Calculated properties

| Compound | Space group | Case | Method | Remark | Result |
|---|---|---|---|---|---|
| Ti4CuGa5 | P4/m | (101) slab, 13.1 Å film | GAM | doubtful: it includes the strain energy of another functional's geometry | surface energy 2.4 J/m² |
| SrSc2In3 | P4/mmm | substitutional Pb on the In site (14-fold site), 1 in 12 | DFT-r2SCAN | - | near-Fermi-level density of states (DOS, window half-width ≈ 0.4 eV) 0.696 states/eV per atom |
| CaSn2S5 | Pmmn | sheet, 1 layer | r2SCAN+D3(BJ) | - | electron band mass 0.32 mₑ |
| Cd2Zn3S2Se3 | R3m | - | DFT (LDA) | - | electron band mass 0.07 mₑ |
| Ti2W | P2_1/m | - | r2SCAN+SOC | doubtful: it includes the strain energy of another functional's geometry | heat of formation 0.0 eV/atom |
| hexagonal diamond silicon | P6_3/mmc | Mn at a substitutional site, 1 in 72 | vdW-DF-C09 | doubtful: it includes the strain energy of another functional's geometry | substitutional energy 2.4 eV |
| Pb3Sn2S4Se | I4mm | (100) slab, 8.3 Å film | DFT-PBEsol | - | ionisation energy 4.3 eV |
| Cd2HgS3 | P1 | substitutional Cu on the Cd site (site 2 of 3), 1 in 12 | DFT-r2SCAN | - | substitutional energy 1.7 eV |